Computed values

At the PBEsol+DMFT level, monoclinic Mn2Pt2Ni5 (space group #12) shows a largest lasting moment of a d shell in the paramagnet of 3.555 μB and a largest instantaneous moment of a d shell of 3.715 μB. At the PBEsol+DMFT level, 1T-NbS2 shows a largest lasting moment of a d shell in the paramagnet of 0.148 μB, a largest instantaneous moment of a d shell of 1.675 μB and a mass enhancement of the quasiparticles of 1.111.